C on Si's site near the interface of nitrided SiO2 on the polar faces of 4H-SiC, 1.1 Å into the 4H-SiC from interface 2, the C face, (000-1), of 4H-SiC against nitrided SiO2, at a site bonded to 2 C + 2 N by HISS (remark: one site in one model; the same calculation in HSE06 missed its lab check) → transition level above valence band of 4H-SiC (-1/-2) 2.76 eV